DFT results

Calculations on silicon substituted for titanium at the (101) twin boundary in C54-structured TiSi2 (most stable site, one antisite atom per 0.80 nm², with a the shortest axis and c the longest) with r²SCAN yield a distance from the Si antisite atom to the nearest other Si atom of 2.43 Å, a minimum Si-Ti distance from the antisite atom of 2.69 Å, a Bader atomic charge, Si antisite atom of -0.12 e and a Voronoi volume at the Si antisite site of 14.3 Å^3.
Calculations on Si replacing Ni at the Σ11 (113)[1-10] STGB in fluorite-structure NiSi2 (most favourable site, one antisite defect per 0.72 nm²) with r²SCAN yield a distance from the Si antisite atom to the nearest other Si atom of 2.33 Å, a Bader atomic charge, Si antisite atom of 0.05 e and a Voronoi volume at the Si antisite site of 14.8 Å^3.
With r2SCAN+rVV10, we obtain for Si substituting for Ti at the coincidence interface of C54 TiSi2(001) with two sheets of graphene (most stable site, one antisite atom per 0.59 nm², matched at 1:4 surface cells, rotated by 0.1°, graphene strained by -2.8% and -3.4%, with a the shortest axis and c the longest) (remark: an idealized interface, with no sites tried inside the graphene) a distance from the Si antisite atom to the nearest other Si atom of 2.42 Å, a minimum Si-Ti distance from the antisite atom of 2.57 Å, a Bader atomic charge, Si antisite atom of -0.44 e and a Voronoi volume at the Si antisite site of 17.2 Å^3.